DFT results

| compound | space group | case | method | remark | result |
|---|---|---|---|---|---|
| CdMnSe<sub>2</sub> | No. 160 | - | PET-OMat-S (machine-learned potential) | not the ground state | formation energy -0.51 eV per atom |
| Cd5ZnSSe5 | Cm | -1.2% uniaxial strain along [010] | PET-OMat-S (machine-learned potential) | - | volume 28.0 Å³ per atom |
| Zr<sub>2</sub>TiSnS<sub>8</sub> | No. 15 | - | PBE | - | formation energy -1.13 eV per atom |
| AuAg<sub>2</sub>AsS<sub>4</sub> | No. 111 | - | MS2 | doubtful | density of states within about 0.2 eV of the Fermi level 0.198 states/eV per atom |